{"formula": "orthorhombic Ga2GeSiY2", "sg": "#38", "xc": "r2SCAN", "Vzz at the Ga nucleus [×10²¹ V/m²]": -5.49, "electric field gradient asymmetry η at the gallium nucleus": 0.86, "unsigned quadrupole coupling constant (QCC) of Ga [MHz]": 22.7, "frequency of the uppermost Ga NQR line [MHz]": 12.7, "Vzz at the Ge nucleus [×10²¹ V/m²]": 8.95, "electric field gradient asymmetry η at the germanium nucleus": 0.96}
{"formula": "monoclinic Dy2K3O6Tm", "sg": "#12", "xc": "r2SCAN", "Tm–O nearest-neighbor distance [angstrom]": 2.27, "Dy–O nearest-neighbor distance [angstrom]": 2.30, "K–O nearest-neighbor distance [angstrom]": 2.77}